Computed values

When the reaction O-MoF5* + H2O → O-MoF4(OH)* + HF (co-reactant's ligand exchange; following O-H* + MoF6 → O-MoF5* + HF; the grafted Mo is bonded to one O and one OH of the surface) on amorphous InGaZnO4 with an areal OH density of 6.9 groups/nm² (in-plane supercell area 1.16 nm²) is calculated with transition-state theory on r2SCAN+rVV10 (remark: this method missed its lab check on barriers; a higher saddle may lie on the way; one patch of a glass that a learned potential made; the products lie above the transition state; the saddle may be that of another motion), the log10 of the reaction rate per free site in s⁻¹ from the gas at 1 Torr and 200 °C is 4.9, the log10 of the reaction rate per free site in s⁻¹ from the gas at 1 Torr and 300 °C is 4.5, the log10 of the reaction rate per free site in s⁻¹ from the gas at 1 Torr and 400 °C is 4.2, the log10 k (s⁻¹) for barrier crossing from the adsorbed state, 100 °C is 3.4, the log10 k (s⁻¹) for barrier crossing from the adsorbed state, 200 °C is 5.6 and the log10 k (s⁻¹) for barrier crossing from the adsorbed state, 300 °C is 7.0.
When a vanadium atom occupying a Si lattice site adjacent to a B atom occupying a C lattice site in 4H-SiC (4H polytype, charge -1, spin 1/2, on the quasi-cubic site of C and the quasi-cubic site of Si, about Cs symmetry, nucleus: Si with 4 C at 1.85 to 1.89 Å, 3.1 Å from the atom with the most spin, mean of 2 alike) is calculated with PBEsol on HSE06 geometries (remark: a mean over unlike nuclei or directions; sensitive to the k-mesh; the isotropic part lacks core polarization), the isotropic hyperfine interaction with the ²⁹Si nucleus is -40.4 MHz and the ²⁹Si anisotropic hyperfine parameter b (with A∥ = a + 2b) is -1.68 MHz.
When a C atom (in C5H7O2; bonded to 3 H and C; one of 2 alike) of reacted acetylacetone (enol) (split into C5H7O2 (on Zn) and H (on O)) on ZnO(10-10) (wurtzite), hydroxylated, with 3.0 terminal OH/nm², 3.0 bridging OH/nm² and 3.0 H2O/nm² (surface coverage 0.75 nm⁻²) is calculated with HSE06 ΔSCF on r2SCAN+rVV10 geometries (remark: not checked against measurements; other products may be lower), the C 1s binding energy shift referenced to gas-phase 2,4-pentanedione (C bonded to 3 H and C), mean over 2 such atoms is -0.98 eV.
When amorphous SiO2 with free OH (rearranged, 2.8 HCl adsorbed per nm²) (1.45 nm² slab cell) is calculated with r2SCAN+rVV10 (remark: a rebuilt layer, which a real surface needn't reach; from a provisional projection; one patch of a glass that a learned potential made), the ICOHP_avg,before of retained Si–O back bonds for surface Si that ends up bonded to 1 added Cl is -8.80 eV and the mean ICOHP of the intact Si–O back bonds after modification, for surface Si bonded to 1 added Cl is -8.84 eV.